First-principles data

Calculations on YScRh2Te2 [P-4m2] with PBEsol yield a formation energy of -1.1 eV per atom. With HSE06, we obtain for BaMgPb [P4/nmm] a formation energy of -0.6 eV per atom. Calculations on ordered Ta0.5Nb0.5Co2 [No. 186] (FM) with BEEF-vdW (remark: doubtful) yield a formation energy of -0.2 eV per atom. Calculations on Mg4Au3 [No. 139] with PBEsol yield a formation energy of -0.4 eV per atom.